Q: What does r2SCAN+U+rVV10 shifted to the HSE06 gap give for Rb3Mn2I2Cl5 (I4/mmm)?
A: The direct absorption onset at α = 1 μm⁻¹ is 4.89 eV, the theoretical onset–gap separation (E_onset − E_gap) is 0.10 eV, the direct absorption onset at α = 10 μm⁻¹ is 5.05 eV, the optical absorption coefficient for vertical transitions at a wavelength of 589 nm is 0.00 per μm and the η_max of an ideal 0.5 μm thick solar cell (direct transitions only) is 0.0 %.

Q: What does DFT-r2SCAN give for Na4V2O7 (C2/m)?
A: The density of states effective mass for electrons is 6.6 m_e, the conduction-band effective DOS at 300 K is 4.3e+20 cm⁻³, the energy of the next conduction band above the lowest one is 0.07 eV, the effective mass of holes is 4.2 m_e, the hole density-of-states effective mass is 5.4 m_e and the 300 K effective density of valence-band states NV is 3.2e+20 cm⁻³.